Relaxed structures from a DFT study of these cases:
- a 2-atom Sn cluster on α-cristobalite SiO2(101) with 2.4 OSiMe3 and 2.4 OH per nm²
- a single Sn adatom on α-cristobalite SiO2(101) with 2.4 OSiMe3 and 2.4 OH per nm²
- a 3-atom Sn cluster on α-cristobalite SiO2(101) with 2.4 OSiMe3 and 2.4 OH per nm²
- a 4-atom Sn cluster on α-cristobalite SiO2(101) with 2.4 OSiMe3 and 2.4 OH per nm²
- a 5-atom Sn cluster on α-cristobalite SiO2(101) with 2.4 OSiMe3 and 2.4 OH per nm²
- a 6-atom Sn cluster on α-cristobalite SiO2(101) with 2.4 OSiMe3 and 2.4 OH per nm²

They can include metastable forms and reference structures, such as a clean host or a free molecule. Learned potentials proposed many of the starting structures, and made any amorphous part.

A slab (C12H48O64Si36Sn3, net moment 2 μB), relaxed in r2SCAN+rVV10 with the first 40 atoms held:
163
Lattice="12.8567 0 0 -2.0524 12.6918 0 0 0 30.6" pbc="T T F"
H 7.08 2.814 2
H 3.353 5.987 2
H -0.375 9.16 2
H 8.755 12.333 2
H 1.73 0.184 2.474
H 10.859 3.357 2.474
H 7.132 6.53 2.474
H 3.405 9.703 2.474
O 5.86 1.102 3.332
O 2.133 4.275 3.332
O 11.262 7.448 3.332
O 7.535 10.621 3.332
Si 6.589 2.542 3.355
Si 2.862 5.715 3.355
Si -0.866 8.888 3.355
Si 8.264 12.061 3.355
Si 2.254 0.294 3.843
O 9.266 0.518 3.774
Si 11.383 3.467 3.843
O 5.539 3.691 3.774
Si 7.656 6.64 3.843
O 1.812 6.864 3.774
Si 3.929 9.813 3.843
O 10.942 10.037 3.774
O 0 2.816 3.898
O 9.129 5.989 3.898
O 5.402 9.162 3.898
O 1.675 12.335 3.898
Si 5.232 0.017 4.345
O 2.383 1.84 4.29
Si 1.505 3.19 4.345
O 11.512 5.013 4.29
Si 10.634 6.363 4.345
O 7.785 8.186 4.29
Si 6.907 9.536 4.345
O 4.058 11.358 4.29
O 7.806 2.577 4.414
O 4.078 5.75 4.414
O 0.351 8.923 4.414
O 9.48 12.096 4.414
Si 9.104 1.723 4.836
Si 1.649 8.069 4.834
O 10.412 2.67 4.866
Si 5.376 4.889 4.854
O 6.681 5.843 4.866
O 2.957 9.017 4.865
Si 10.778 11.236 4.852
O -0.774 12.19 4.866
O 5.285 0.642 5.834
O 10.689 6.982 5.832
O 6.928 10.15 5.848
O 1.523 3.8 5.852
O 8.879 1.131 6.313
O 5.18 4.299 6.346
O 1.428 7.472 6.309
O 10.584 10.639 6.342
O 9.562 5.069 7.227
O 2.12 11.413 7.207
Si 4.836 0.194 7.318
O 0.467 1.881 7.275
Si 10.23 6.54 7.313
O 5.889 8.221 7.274
Si 6.515 9.709 7.348
Si 1.101 3.365 7.352
O 11.082 0.581 7.669
O 3.636 6.924 7.663
Si 9.585 1.169 7.759
O 7.341 3.75 7.781
Si 5.834 4.325 7.827
Si 2.139 7.512 7.753
O 9.129 7.587 7.848
O -0.101 10.101 7.772
Si -1.61 10.668 7.819
O 3.735 1.229 7.88
O -0.01 4.372 7.965
O 5.398 10.706 7.964
O 6.102 0.219 8.317
Si 12.547 0.88 8.284
O 2.371 3.413 8.347
Si 8.844 4.071 8.287
O 11.495 6.577 8.312
Si 5.098 7.232 8.285
O 2.221 9.021 8.335
O 7.79 9.775 8.335
Si 1.406 10.415 8.269
O 9.661 2.675 8.352
O 5.899 5.836 8.411
O -1.551 12.181 8.398
O 8.717 0.233 8.732
O 1.262 6.583 8.724
O 4.948 3.403 8.812
Si 9.017 8.855 8.849
O 10.37 9.741 8.808
Si 3.604 2.506 8.87
Si -0.102 5.725 8.854
Si 5.309 12.055 8.858
O 12.477 1.482 9.788
O 8.901 4.691 9.784
O 5.014 7.86 9.778
O 1.481 11.04 9.763
H 12.09 2.354 9.918
H 8.523 5.562 9.939
H 4.692 8.762 9.877
H 1.045 11.878 9.939
O 8.752 8.289 10.319
O 3.346 1.973 10.355
O -0.269 5.406 10.423
O 5.148 11.709 10.423
H 7.85 2.148 10.498
H 0.833 8.512 10.615
H -0.9 8.271 10.85
H 6.146 1.879 10.867
H 2.559 5.35 10.934
H 10.001 0.079 11.201
C 7.16 1.773 11.257
C 0.085 8.114 11.301
H 1.038 3.489 11.377
H 6.489 9.798 11.637
Si 7.578 0.016 11.714
Si 0.387 6.311 11.674
H 2.796 6.908 11.707
H -0.35 12.346 11.666
C 2.231 5.975 11.769
Si 2.819 1.847 11.921
Si 8.46 8.326 11.948
H 6.002 8.158 12.047
H 7.254 2.433 12.124
C 7.347 12.6 12.097
H 0.372 2.062 12.158
C 1.212 2.757 12.166
H 7.771 5.963 12.2
H 9.531 6.093 12.185
H 0.133 8.725 12.208
H 9.774 10.409 12.243
H 1.337 12.093 12.15
C 2.518 0.046 12.283
C 6.733 8.938 12.263
C 8.615 6.569 12.543
H 7.631 11.637 12.522
H 4.43 3.554 12.709
H 2.517 5.476 12.697
H 10.718 9.002 12.724
C 9.719 9.441 12.749
H 9.667 0.68 12.823
H 3.448 12.135 12.933
C 4.135 2.553 13.034
H 5.031 1.933 13.06
H 1.212 3.287 13.12
C 4.517 12.085 13.148
H 12.088 4.743 13.207
C -0.503 5.801 13.229
H 6.618 9.236 13.309
H 0.144 12.631 13.324
H 11.437 6.374 13.374
H 4.768 11.042 13.357
H 8.621 6.524 13.635
H 9.461 9.626 13.796
H 3.754 2.634 14.055
H 0.131 5.969 14.105
H 4.705 12.664 14.055
Sn 2.522 8.862 14.604
Sn -0.045 9.152 15.768
Sn 1.936 11.133 16.198

A slab (C12H48O64Si36Sn3), relaxed in r2SCAN+rVV10 with the first 40 atoms held:
163
Lattice="12.8567 0 0 -2.0524 12.6918 0 0 0 30.6" pbc="T T F"
H 7.08 2.814 2
H 3.353 5.987 2
H -0.375 9.16 2
H 8.755 12.333 2
H 1.73 0.184 2.474
H 10.859 3.357 2.474
H 7.132 6.53 2.474
H 3.405 9.703 2.474
O 5.86 1.102 3.332
O 2.133 4.275 3.332
O 11.262 7.448 3.332
O 7.535 10.621 3.332
Si 6.589 2.542 3.355
Si 2.862 5.715 3.355
Si -0.866 8.888 3.355
Si 8.264 12.061 3.355
Si 2.254 0.294 3.843
O 9.266 0.518 3.774
Si 11.383 3.467 3.843
O 5.539 3.691 3.774
Si 7.656 6.64 3.843
O 1.812 6.864 3.774
Si 3.929 9.813 3.843
O 10.942 10.037 3.774
O 0 2.816 3.898
O 9.129 5.989 3.898
O 5.402 9.162 3.898
O 1.675 12.335 3.898
Si 5.232 0.017 4.345
O 2.383 1.84 4.29
Si 1.505 3.19 4.345
O 11.512 5.013 4.29
Si 10.634 6.363 4.345
O 7.785 8.186 4.29
Si 6.907 9.536 4.345
O 4.058 11.358 4.29
O 7.806 2.577 4.414
O 4.078 5.75 4.414
O 0.351 8.923 4.414
O 9.48 12.096 4.414
Si 9.104 1.723 4.833
Si 5.377 4.892 4.848
Si 1.648 8.069 4.841
O 10.411 2.671 4.866
O 6.681 5.845 4.866
O 2.957 9.016 4.866
Si 10.778 11.235 4.855
O -0.774 12.19 4.865
O 5.282 0.627 5.839
O 1.526 3.802 5.848
O 10.682 7.003 5.827
O 6.926 10.152 5.847
O 8.878 1.124 6.307
O 5.184 4.296 6.336
O 1.427 7.489 6.326
O 10.586 10.642 6.346
O 9.586 5.078 7.2
Si 4.832 0.197 7.326
O 0.487 1.889 7.299
Si 10.236 6.556 7.311
O 5.845 8.245 7.266
Si 6.491 9.724 7.344
O 2.105 11.42 7.26
Si 1.115 3.377 7.353
O 11.093 0.578 7.647
Si 9.6 1.172 7.744
O 3.616 6.931 7.69
O 7.368 3.769 7.755
Si 5.859 4.335 7.804
Si 2.121 7.528 7.781
O -0.12 10.097 7.801
Si -1.629 10.67 7.834
O 3.731 1.244 7.867
O 9.126 7.581 7.876
O 0.008 4.389 7.958
O 5.393 10.745 7.952
O 6.098 0.247 8.324
Si 12.546 0.887 8.291
O 9.695 2.685 8.313
O 2.4 3.446 8.328
Si 8.875 4.075 8.255
O 11.508 6.594 8.299
Si 5.088 7.234 8.28
O 7.757 9.763 8.342
Si 1.379 10.426 8.318
O 5.914 5.849 8.38
O 2.201 9.033 8.378
O -1.56 12.184 8.408
O 8.72 0.266 8.734
Si 3.63 2.529 8.842
O 4.985 3.409 8.792
O 1.252 6.605 8.766
O 10.33 9.752 8.812
Si -0.103 5.73 8.86
Si 8.985 8.855 8.868
Si 5.313 12.088 8.857
O 12.439 1.494 9.791
O 8.941 4.685 9.755
O 5.039 7.83 9.789
O 1.414 11.052 9.816
H 12.068 2.375 9.903
H 8.452 5.492 9.941
H 4.631 8.69 9.927
H 1.072 11.943 9.944
O 3.382 1.997 10.337
O -0.318 5.357 10.408
O 8.71 8.321 10.351
O 5.155 11.74 10.419
H -0.028 8.463 10.546
H 7.717 2.204 10.622
H 11.121 8.111 10.824
H 6.043 1.777 10.974
H 9.975 0.427 11.175
H 6.732 6.052 11.196
H 6.371 9.87 11.238
H 3.858 4.934 11.276
C -0.743 8.059 11.269
C 7.062 1.743 11.366
H 0.917 3.579 11.446
H 2.185 6.771 11.635
Si 5.551 12.689 11.74
H 5.227 3.952 11.797
Si -0.245 6.337 11.763
Si 8.003 8.083 11.832
Si 3.164 2.617 11.867
C 9.445 0 12.029
H 0.821 1.915 12.018
C 4.176 4.176 11.995
H 8.245 5.577 12.008
C 7.442 6.314 11.986
C 1.348 2.863 12.147
H -0.733 8.728 12.135
C 6.534 9.195 12.077
H 5.621 8.614 12.219
H 7.8 11.698 12.214
H 7.105 2.368 12.262
C 1.495 6.435 12.413
H 10.46 5.478 12.632
H 3.329 0.36 12.818
H 1.861 5.49 12.81
H 9.677 0.62 12.901
H 6.896 6.219 12.93
H 3.588 11.769 12.908
H 4.853 1.22 13.049
H 4.109 4.619 12.992
C 11.486 5.53 13.004
H 9.62 9.521 13.018
H 6.688 9.804 12.969
C 3.771 1.332 13.064
C 9.253 8.499 13.146
H 1.157 3.219 13.164
H 11.82 4.507 13.193
H 1.53 7.173 13.221
H 10.115 7.834 13.153
C 4.623 11.974 13.186
H 5.06 11.035 13.523
H 11.48 6.062 13.958
H 4.614 12.663 14.034
H 3.471 1.584 14.085
H 8.772 8.442 14.127
Sn 1.014 10.327 14.388
Sn -1.256 12.2 14.88
Sn -1.19 9.627 15.897

A slab (C12H48O64Si36Sn3), relaxed in r2SCAN+rVV10 with the first 40 atoms held:
163
Lattice="12.8567 0 0 -2.0524 12.6918 0 0 0 30.6" pbc="T T F"
H 7.08 2.814 2
H 3.353 5.987 2
H -0.375 9.16 2
H 8.755 12.333 2
H 1.73 0.184 2.474
H 10.859 3.357 2.474
H 7.132 6.53 2.474
H 3.405 9.703 2.474
O 5.86 1.102 3.332
O 2.133 4.275 3.332
O 11.262 7.448 3.332
O 7.535 10.621 3.332
Si 6.589 2.542 3.355
Si 2.862 5.715 3.355
Si -0.866 8.888 3.355
Si 8.264 12.061 3.355
Si 2.254 0.294 3.843
O 9.266 0.518 3.774
Si 11.383 3.467 3.843
O 5.539 3.691 3.774
Si 7.656 6.64 3.843
O 1.812 6.864 3.774
Si 3.929 9.813 3.843
O 10.942 10.037 3.774
O 0 2.816 3.898
O 9.129 5.989 3.898
O 5.402 9.162 3.898
O 1.675 12.335 3.898
Si 5.232 0.017 4.345
O 2.383 1.84 4.29
Si 1.505 3.19 4.345
O 11.512 5.013 4.29
Si 10.634 6.363 4.345
O 7.785 8.186 4.29
Si 6.907 9.536 4.345
O 4.058 11.358 4.29
O 7.806 2.577 4.414
O 4.078 5.75 4.414
O 0.351 8.923 4.414
O 9.48 12.096 4.414
Si 9.104 1.722 4.834
Si 5.378 4.893 4.845
Si 1.648 8.068 4.842
O 10.411 2.671 4.866
O 6.682 5.846 4.866
O 2.957 9.015 4.866
Si 10.778 11.234 4.855
O -0.774 12.19 4.866
O 5.264 0.634 5.837
O 1.539 3.8 5.849
O 10.667 7.006 5.829
O 6.93 10.155 5.845
O 8.884 1.116 6.306
O 5.191 4.294 6.331
O 1.427 7.485 6.327
O 10.59 10.633 6.343
O 9.625 5.06 7.204
O 5.872 8.224 7.249
Si 4.844 0.183 7.328
O 0.509 1.876 7.289
Si 10.254 6.547 7.321
Si 6.508 9.708 7.34
O 2.132 11.4 7.26
Si 1.14 3.362 7.353
O 11.112 0.571 7.637
Si 9.614 1.153 7.741
O 7.391 3.776 7.739
O 3.63 6.927 7.666
Si 5.876 4.325 7.794
Si 2.134 7.516 7.777
O -0.105 10.086 7.791
Si -1.615 10.656 7.826
O 3.736 1.199 7.915
O 9.143 7.544 7.936
O 0.031 4.369 7.963
O 5.404 10.715 7.96
O 6.135 0.244 8.291
Si 12.565 0.876 8.28
O 9.705 2.663 8.316
O 2.425 3.421 8.329
Si 8.898 4.061 8.252
O 11.547 6.591 8.282
Si 5.1 7.226 8.264
O 7.78 9.749 8.328
Si 1.392 10.412 8.315
O 5.915 5.836 8.384
O 2.209 9.017 8.383
O -1.544 12.172 8.397
O 8.75 0.229 8.729
O 5.017 3.375 8.766
O 1.283 6.583 8.769
O 10.352 9.734 8.807
Si 5.329 12.07 8.848
Si 3.655 2.511 8.859
Si -0.079 5.716 8.855
Si 8.998 8.85 8.89
O 12.467 1.481 9.783
O 8.969 4.667 9.752
O 5.046 7.84 9.766
O 1.419 11.036 9.814
H 12.099 2.363 9.904
H 4.638 8.703 9.891
H 1.134 11.947 9.942
H 8.452 5.453 9.952
O 3.431 2.03 10.377
O -0.31 5.338 10.399
O 8.713 8.385 10.397
O 5.133 11.735 10.405
H 7.693 2.147 10.509
H -0.16 8.432 10.579
H 6 1.837 10.901
H 3.689 5.104 10.883
H 10.998 8.048 10.894
H 6.704 6.064 10.972
H 9.884 0.395 11.301
C 7.02 1.765 11.281
C -0.853 7.998 11.306
H 6.343 9.891 11.265
H 0.924 3.636 11.393
H 5.159 4.286 11.418
Si 7.484 0.017 11.735
C 4.112 4.47 11.667
H 2.097 6.841 11.723
Si 3.23 2.838 11.829
Si -0.308 6.283 11.776
C 7.329 6.295 11.839
Si 7.934 8.056 11.828
H 8.118 5.548 11.935
H 0.945 1.99 12.026
C 9.303 0.01 12.143
H 7.114 2.435 12.141
C 1.403 2.977 12.118
C 6.487 9.196 12.091
Sn -1.702 11.552 12.079
H -0.823 8.635 12.198
H 5.565 8.624 12.208
H 7.637 11.713 12.392
C 1.402 6.474 12.482
H 4.086 5.038 12.599
H 10.404 5.334 12.556
H 6.681 6.18 12.714
H 3.344 11.941 12.777
H 1.81 5.557 12.904
H 9.497 0.664 12.999
C 11.416 5.406 12.96
H 6.636 9.782 13
H 1.185 3.347 13.122
H 11.777 4.387 13.121
C 4.386 12.001 13.098
H 3.625 0.814 13.185
C 3.986 1.844 13.201
H 5.073 1.831 13.166
H 10.009 7.67 13.169
C 9.117 8.289 13.242
H 1.365 7.224 13.279
H 9.436 9.329 13.343
H 4.711 10.99 13.348
H 11.366 5.901 13.932
H 4.424 12.605 14.007
H 3.683 2.271 14.162
H 8.601 8.022 14.17
Sn 0.237 10.683 14.195
Sn -1.773 12.524 14.666

A slab (C12H48O64Si36Sn3, net moment 2 μB), relaxed in PBEsol with the first 40 atoms held:
163
Lattice="12.8567 0 0 -2.0524 12.6918 0 0 0 30.6" pbc="T T F"
H 7.08 2.814 2
H 3.353 5.987 2
H -0.375 9.16 2
H 8.755 12.333 2
H 1.73 0.184 2.474
H 10.859 3.357 2.474
H 7.132 6.53 2.474
H 3.405 9.703 2.474
O 5.86 1.102 3.332
O 2.133 4.275 3.332
O 11.262 7.448 3.332
O 7.535 10.621 3.332
Si 6.589 2.542 3.355
Si 2.862 5.715 3.355
Si -0.866 8.888 3.355
Si 8.264 12.061 3.355
Si 2.254 0.294 3.843
O 9.266 0.518 3.774
Si 11.383 3.467 3.843
O 5.539 3.691 3.774
Si 7.656 6.64 3.843
O 1.812 6.864 3.774
Si 3.929 9.813 3.843
O 10.942 10.037 3.774
O 0 2.816 3.898
O 9.129 5.989 3.898
O 5.402 9.162 3.898
O 1.675 12.335 3.898
Si 5.232 0.017 4.345
O 2.383 1.84 4.29
Si 1.505 3.19 4.345
O 11.512 5.013 4.29
Si 10.634 6.363 4.345
O 7.785 8.186 4.29
Si 6.907 9.536 4.345
O 4.058 11.358 4.29
O 7.806 2.577 4.414
O 4.078 5.75 4.414
O 0.351 8.923 4.414
O 9.48 12.096 4.414
Si 9.105 1.722 4.847
Si 1.651 8.068 4.845
O 10.417 2.671 4.883
Si 5.378 4.888 4.866
O 6.686 5.846 4.882
O 2.963 9.017 4.883
Si 10.78 11.234 4.864
O -0.768 12.192 4.882
O 5.285 0.643 5.846
O 10.685 6.983 5.847
O 1.519 3.802 5.861
O 6.922 10.145 5.861
O 8.866 1.131 6.333
O 1.413 7.473 6.328
O 5.183 4.294 6.365
O 10.585 10.639 6.362
O 2.212 11.366 7.234
Si 4.899 0.164 7.346
O 0.553 1.839 7.307
O 9.666 5.021 7.262
O 5.98 8.177 7.319
Si 1.161 3.34 7.378
Si 10.303 6.511 7.351
Si 6.574 9.683 7.379
O 11.124 0.585 7.597
O 3.682 6.936 7.586
O 7.39 3.769 7.749
O -0.057 10.117 7.738
Si 9.618 1.15 7.766
Si 5.865 4.304 7.843
Si 2.175 7.496 7.755
Si -1.58 10.655 7.834
O 3.778 1.151 7.976
O 9.185 7.506 7.972
O 0.047 4.312 8.06
O 5.454 10.649 8.057
O 6.198 0.211 8.312
Si 12.563 0.866 8.295
O 2.472 3.408 8.323
Si 8.886 4.054 8.313
O 11.608 6.57 8.308
Si 5.115 7.211 8.3
O 7.891 9.766 8.317
Si 1.442 10.4 8.293
O 9.684 2.643 8.406
O 2.243 8.992 8.387
O 5.894 5.802 8.475
O -1.552 12.156 8.461
O 8.81 0.182 8.77
O 5.037 3.332 8.841
O 1.369 6.528 8.762
O 10.457 9.684 8.839
Si 3.659 2.475 8.917
Si -0.019 5.701 8.911
Si 9.077 8.832 8.909
Si 5.378 12.033 8.912
O 12.41 1.483 9.794
O 8.907 4.664 9.822
O 4.949 7.835 9.796
H 4.586 8.736 9.849
O 1.478 11.012 9.799
H 12.037 2.379 9.857
H 1.074 11.882 9.95
H 8.539 5.553 9.956
O 3.351 2.011 10.422
O 8.774 8.366 10.412
O -0.218 5.421 10.491
O 5.178 11.732 10.488
H 7.896 2.196 10.684
H 0.736 8.533 10.719
H 6.164 1.9 10.982
H -1.006 8.342 11.031
H 2.704 6.296 11.213
H 10.024 0.131 11.36
C 7.173 1.784 11.407
C -0.002 8.147 11.439
H 0.975 3.484 11.61
H 6.468 9.885 11.729
Si 7.585 0.014 11.816
Si 0.29 6.345 11.806
H -0.218 12.256 11.756
Si 2.82 1.831 11.992
H 0.352 1.871 12.015
H 7.475 5.949 11.982
H 5.882 8.223 11.952
Si 8.348 8.265 12.018
C 2.11 6.083 12.116
C 1.142 2.601 12.245
H 9.247 5.923 12.182
H 1.515 12.113 12.171
C 7.346 12.594 12.237
C 2.654 0.009 12.347
H 7.236 2.413 12.31
C 6.638 8.95 12.285
H 0.115 8.747 12.36
H 2.344 5.067 12.462
C 8.326 6.456 12.467
H 7.631 11.602 12.619
H 9.673 10.256 12.712
H 4.232 3.684 12.85
H 2.44 6.789 12.901
H 10.618 8.761 12.909
H 9.638 0.644 13.017
C 9.614 9.199 13.019
H 3.421 12.129 13.013
H 5.046 2.118 13.082
C 4.072 2.628 13.12
H 11.073 5.967 13.135
C 4.499 12.042 13.22
H 1.036 2.912 13.297
C -0.708 5.779 13.271
H 6.478 9.151 13.358
H 4.727 10.974 13.386
H 0.328 12.568 13.409
H -0.574 4.701 13.453
H 8.192 6.339 13.555
H 9.349 9.172 14.088
H 3.71 2.596 14.16
H -0.381 6.323 14.176
H 4.71 12.581 14.158
Sn 2.895 8.987 15.158
Sn 0.154 9.235 15.793
Sn 1.971 11.221 16.636

A slab (C12H48O64Si36Sn3, net moment 2 μB), relaxed in rev-vdW-DF2 with the first 40 atoms held:
163
Lattice="12.8567 0 0 -2.0524 12.6918 0 0 0 30.6" pbc="T T F"
H 7.08 2.814 2
H 3.353 5.987 2
H -0.375 9.16 2
H 8.755 12.333 2
H 1.73 0.184 2.474
H 10.859 3.357 2.474
H 7.132 6.53 2.474
H 3.405 9.703 2.474
O 5.86 1.102 3.332
O 2.133 4.275 3.332
O 11.262 7.448 3.332
O 7.535 10.621 3.332
Si 6.589 2.542 3.355
Si 2.862 5.715 3.355
Si -0.866 8.888 3.355
Si 8.264 12.061 3.355
Si 2.254 0.294 3.843
O 9.266 0.518 3.774
Si 11.383 3.467 3.843
O 5.539 3.691 3.774
Si 7.656 6.64 3.843
O 1.812 6.864 3.774
Si 3.929 9.813 3.843
O 10.942 10.037 3.774
O 0 2.816 3.898
O 9.129 5.989 3.898
O 5.402 9.162 3.898
O 1.675 12.335 3.898
Si 5.232 0.017 4.345
O 2.383 1.84 4.29
Si 1.505 3.19 4.345
O 11.512 5.013 4.29
Si 10.634 6.363 4.345
O 7.785 8.186 4.29
Si 6.907 9.536 4.345
O 4.058 11.358 4.29
O 7.806 2.577 4.414
O 4.078 5.75 4.414
O 0.351 8.923 4.414
O 9.48 12.096 4.414
Si 1.65 8.066 4.849
Si 9.104 1.719 4.854
O 10.42 2.67 4.893
Si 5.376 4.885 4.874
O 6.689 5.844 4.892
O 2.965 9.017 4.893
Si 10.778 11.231 4.872
O -0.766 12.19 4.893
O 5.288 0.653 5.844
O 10.701 6.987 5.845
O 1.52 3.805 5.866
O 6.927 10.155 5.862
O 8.861 1.119 6.337
O 1.406 7.455 6.327
O 5.168 4.284 6.372
O 10.572 10.625 6.369
O 9.551 5.068 7.241
O 2.097 11.416 7.211
Si 4.815 0.207 7.331
O 0.45 1.88 7.301
Si 10.219 6.551 7.33
O 5.872 8.22 7.295
Si 1.082 3.377 7.376
Si 6.496 9.72 7.37
O 11.074 0.535 7.688
O 3.632 6.876 7.668
Si 9.579 1.156 7.79
O 7.34 3.712 7.812
Si 2.138 7.497 7.771
O 9.097 7.605 7.844
O -0.106 10.055 7.803
O 3.693 1.244 7.882
Si 5.831 4.309 7.863
Si -1.615 10.652 7.856
O -0.047 4.385 7.986
O 5.361 10.721 7.979
Si 12.538 0.867 8.318
Si 8.847 4.064 8.32
Si 5.088 7.218 8.314
O 2.259 9.018 8.348
Si 1.408 10.405 8.29
O 6.069 0.244 8.363
O 9.691 2.672 8.386
O 2.344 3.439 8.399
O 11.467 6.603 8.369
O 7.763 9.796 8.386
O -1.527 12.175 8.438
O 5.92 5.83 8.45
O 8.7 0.245 8.791
O 1.254 6.594 8.773
Si 3.575 2.504 8.912
O 4.937 3.397 8.868
Si -0.122 5.735 8.903
Si 8.99 8.851 8.888
O 10.354 9.743 8.869
Si 5.279 12.063 8.904
O 12.442 1.469 9.834
O 8.898 4.69 9.827
O 4.972 7.849 9.817
O 1.487 11.023 9.797
H 12.008 2.332 9.947
H 4.592 8.74 9.902
H 8.553 5.589 9.965
H 1.058 11.877 9.972
O 3.316 1.938 10.397
O 8.721 8.241 10.353
O -0.273 5.416 10.486
O 5.11 11.706 10.476
H 7.89 2.181 10.654
H 0.859 8.548 10.674
H 6.153 1.911 10.929
H -0.887 8.319 10.91
H 2.578 5.353 10.977
H 9.991 0.072 11.277
C 7.153 1.783 11.367
H 0.991 3.479 11.439
C 0.103 8.149 11.362
Si 0.411 6.338 11.734
H 2.834 6.936 11.713
H 6.421 9.726 11.745
H -0.405 12.292 11.663
Si 7.552 0.004 11.791
C 2.264 6 11.809
Si 2.769 1.801 11.972
Si 8.456 8.3 12.002
H 5.999 8.036 12.073
H 0.311 2.045 12.224
C 1.167 2.734 12.226
H 9.611 6.091 12.233
H 9.695 10.45 12.227
H 1.28 12.029 12.205
C 7.329 12.574 12.175
H 7.211 2.412 12.27
H 7.845 5.907 12.34
H 0.161 8.757 12.281
C 6.699 8.841 12.335
C 0.399 12.679 12.313
C 8.693 6.551 12.626
H 7.608 11.593 12.579
H 2.563 5.518 12.75
H 10.721 9.082 12.707
H 4.4 3.498 12.799
C 9.699 9.483 12.754
H 9.65 0.643 12.927
H 3.413 12.084 13.013
H 4.985 1.855 13.138
C 4.089 2.488 13.109
H 1.184 3.26 13.192
C 4.491 12.053 13.228
H -0.709 4.756 13.313
C -0.454 5.826 13.316
H 6.567 9.081 13.403
H 4.759 11.008 13.45
H 0.041 12.566 13.351
H 11.476 6.395 13.475
H 8.753 6.537 13.727
H 9.458 9.678 13.811
H 3.693 2.558 14.135
H 4.673 12.648 14.138
H 0.201 6.016 14.182
Sn 2.517 8.876 14.751
Sn -0.114 9.212 15.846
Sn 1.892 11.185 16.327

A slab (C12H48O64Si36Sn3), relaxed in PBEsol with the first 40 atoms held:
163
Lattice="12.8567 0 0 -2.0524 12.6918 0 0 0 30.6" pbc="T T F"
H 7.08 2.814 2
H 3.353 5.987 2
H -0.375 9.16 2
H 8.755 12.333 2
H 1.73 0.184 2.474
H 10.859 3.357 2.474
H 7.132 6.53 2.474
H 3.405 9.703 2.474
O 5.86 1.102 3.332
O 2.133 4.275 3.332
O 11.262 7.448 3.332
O 7.535 10.621 3.332
Si 6.589 2.542 3.355
Si 2.862 5.715 3.355
Si -0.866 8.888 3.355
Si 8.264 12.061 3.355
Si 2.254 0.294 3.843
O 9.266 0.518 3.774
Si 11.383 3.467 3.843
O 5.539 3.691 3.774
Si 7.656 6.64 3.843
O 1.812 6.864 3.774
Si 3.929 9.813 3.843
O 10.942 10.037 3.774
O 0 2.816 3.898
O 9.129 5.989 3.898
O 5.402 9.162 3.898
O 1.675 12.335 3.898
Si 5.232 0.017 4.345
O 2.383 1.84 4.29
Si 1.505 3.19 4.345
O 11.512 5.013 4.29
Si 10.634 6.363 4.345
O 7.785 8.186 4.29
Si 6.907 9.536 4.345
O 4.058 11.358 4.29
O 7.806 2.577 4.414
O 4.078 5.75 4.414
O 0.351 8.923 4.414
O 9.48 12.096 4.414
Si 9.107 1.721 4.846
O 10.416 2.673 4.883
Si 5.38 4.891 4.857
O 6.687 5.847 4.882
Si 1.65 8.068 4.851
O 2.963 9.016 4.882
Si 10.78 11.233 4.866
O -0.769 12.193 4.882
O 5.284 0.634 5.848
O 10.668 7.003 5.84
O 1.518 3.79 5.867
O 6.941 10.153 5.856
O 8.884 1.112 6.326
O 1.42 7.487 6.344
O 5.187 4.295 6.353
O 10.59 10.634 6.363
O 9.69 5.032 7.248
Si 4.882 0.174 7.35
Si 10.292 6.536 7.347
O 5.927 8.197 7.269
O 2.163 11.389 7.263
O 0.542 1.87 7.369
Si 1.168 3.363 7.398
Si 6.547 9.692 7.363
O 11.135 0.561 7.637
O 3.659 6.927 7.626
O 7.42 3.786 7.718
Si 9.631 1.14 7.762
Si 5.896 4.322 7.813
Si 2.163 7.523 7.783
O -0.078 10.078 7.781
Si -1.595 10.648 7.846
O 3.768 1.182 7.957
O 9.162 7.508 7.987
O 5.429 10.681 8.007
O 0.071 4.362 8.065
O 6.173 0.224 8.324
Si 12.572 0.861 8.338
O 2.491 3.439 8.333
Si 8.917 4.05 8.287
O 11.604 6.616 8.29
Si 5.114 7.22 8.281
O 7.828 9.744 8.348
Si 1.414 10.413 8.329
O 9.72 2.644 8.364
O 5.923 5.824 8.438
O 2.248 9.021 8.409
O -1.528 12.155 8.451
O 8.791 0.202 8.769
O 5.077 3.351 8.812
O 1.343 6.589 8.812
O 10.401 9.703 8.843
Si 3.694 2.505 8.898
Si -0.037 5.745 8.916
Si 9.034 8.83 8.932
Si 5.364 12.043 8.898
O 8.953 4.626 9.805
O 5.003 7.84 9.782
O 1.423 11.037 9.835
O 12.429 1.426 9.859
H 4.631 8.736 9.862
H 1.133 11.96 9.941
H 12.046 2.313 9.969
H 8.432 5.421 10.012
O 3.447 2.026 10.418
O -0.295 5.452 10.484
O 8.755 8.39 10.455
O 5.175 11.695 10.461
H 0.012 8.635 10.728
H 7.905 2.134 10.787
H 6.168 1.816 11.034
H 3.905 5.061 11.132
H 11.152 8.266 11.077
H 6.845 5.958 11.205
H 10.003 0.144 11.39
H 6.339 9.857 11.435
C 7.168 1.698 11.481
H 0.989 3.661 11.497
C -0.676 8.168 11.45
H 2.276 6.848 11.611
H 5.312 4.111 11.672
Si 5.52 12.603 11.84
Si 3.278 2.76 11.923
C 4.258 4.346 11.891
Si -0.153 6.412 11.855
Si 8.009 8.049 11.912
H 8.41 5.55 12.01
C 7.555 6.243 12.003
H 0.951 1.999 12.149
H 5.572 8.39 12.081
C 1.455 2.977 12.223
C 6.454 9.041 12.165
C 7.341 12.494 12.242
Sn -1.363 11.307 12.307
H 7.203 2.297 12.406
C 1.612 6.523 12.427
H -0.577 8.727 12.422
H 7.661 11.475 12.507
H 1.987 5.569 12.822
H 10.568 5.574 12.821
H 4.223 4.854 12.869
H 3.407 11.851 12.9
H 7.014 6.094 12.954
H 9.623 0.457 13.099
C 11.619 5.624 13.145
H 3.548 0.621 13.169
C 3.981 1.634 13.224
H 5.075 1.55 13.161
H 1.27 3.365 13.238
H 1.673 7.272 13.236
H 10.142 7.922 13.24
H 6.466 9.485 13.174
C 4.468 11.872 13.19
H 11.96 4.596 13.345
C 9.183 8.455 13.301
H 9.398 9.537 13.355
H 4.778 10.838 13.402
H 11.667 6.188 14.092
H 4.552 12.451 14.124
H 3.729 2.037 14.22
H 8.708 8.179 14.258
Sn -0.866 12.122 14.841
Sn -0.106 9.56 14.853
